r²SCAN run on F at the Σ11 (113)[1-10] symmetric tilt grain boundary in bcc Mo, one solute atom per 0.99 nm² (remark: not checked against measurements) finished: FS segregation energy with the solute in its most stable site on either fracture surface, substitutional site in bulk Mo as zero (negative = bound) = -5.99 eV